Simulation summary

LAK on r2SCAN geometries run on amorphous In2O3, In atom (bonded to 5 O; 3.75 Å from the defect) at an O vacancy holding one H (charge -1; as H on metal; the missing O was bonded to 3 In; nearest metals In at 1.8 Å, In at 1.9 Å, In at 2.2 Å, In at 3.5 Å and In at 3.5 Å) (remark: such values missed their lab check, which had only other elements; a learned potential made the glass; it may ionize in a larger cell; metals trap two of the electrons, and in HSE06 such forms are almost never as stable as charge +1) finished: ¹¹⁵In quadrupolar coupling constant C_Q = -374 MHz
a collision-limit estimate on r2SCAN-D4//PBE0-D3(BJ) run on the gas-phase reaction [ZnH(NH2)]2 → 2 ZnH(NH2) (remark: not checked against measurements) finished: maximum possible log10 k∞ at 200 °C, k∞ in s⁻¹ = 3.6, maximum possible log10 k∞ at 300 °C, k∞ in s⁻¹ = 6.1, maximum possible log10 k∞ at 400 °C, k∞ in s⁻¹ = 7.9
CCSD(T)//ωB97X-D3(BJ) run on gas-phase ion-pair formation e⁻ + Zn(nPr) → Zn⁺ + nPr⁻ + e⁻ (remark: not checked against measurements) finished: 0 K thermochemical limit for the reaction = 9.98 eV
r2SCAN with HSE06 band edges run on hexagonal La2O3 [P-3m1], Ru on La's site (remark: a further charge may be stable; the carriers may be the host's own; a charge may not be stable) finished: maximum stable charge state, q_max = 5 e
PBEsol run on the (31-44) twin boundary in hcp Zr (remark: not checked against measurements; a lower structure may exist; the work of separation may be too high; may not be converged; may depend on the cell's size; the boundary is a wide layer) finished: work of separation (W_sep) = 3.07 J/m²
PBEsol run on bcc Mo Σ9(114)[1-10] symmetric tilt grain boundary containing interstitial O, one O atom per 0.21 nm² of boundary, pulled along its normal at 0 K with the lateral lattice held, 36-site bicrystal 4.5 Å across at its narrowest with boundaries 14 Å apart, strain counted from the clean bicrystal's length, tension positive (remark: not fully relaxed) finished: normal stress at 15% strain = 14.6 GPa
rev-vdW-DF2 run on CHNH(ads) on TiSi2(021) (C49 structure, Si termination, a < c < b) finished: net QTAIM charge on the adsorbate = -0.82 e, change in work function due to adsorption of one adsorbate per 1.36 nm² = -0.46 eV, upper end of the adsorbate's harmonic vibrational spectrum = 3336 cm-1
ωB97M-V//ωB97X-D3(BJ) run on dissociative (e,2e) ionization of gas-phase Os(OH) to OH⁺ and neutral Os (remark: not checked against measurements; includes a large, rough spin-orbit shift) finished: 0 K thermochemical limit for the reaction = 16.54 eV